## Fe2BaGeSe6 (space group P21212)
DFT (r2SCAN) results
net magnetic moment μ: 0.00 μ_B/atom

## TiInMn2Te5 (space group P3m1)
r2SCAN+rVV10 results
net magnetic moment μ: 0.00 μ_B/atom

## CrAu2PtO6 (space group P2)
r2SCAN+U results
net magnetic moment μ: 0.22 μ_B/atom

## Ge2Te (space group P3m1)
r2SCAN+rVV10 results
remark: the magnetic order is undecided
net magnetic moment μ: 0.01 μ_B/atom

## TlRhO3 (space group Fd-3m)
DFT (r2SCAN) results
net magnetic moment μ: 0.00 μ_B/atom

## Ag6VBa (space group Pm)
DFT (r2SCAN) results
net magnetic moment μ: 0.00 μ_B/atom

## Mn2SnSiO6 (space group I212121)
r2SCAN+U+rVV10 results
net magnetic moment μ: 0.00 μ_B/atom

## SnAlAu2ThY (space group P-4m2)
HSEsol results
net magnetic moment μ: 0.00 μ_B/atom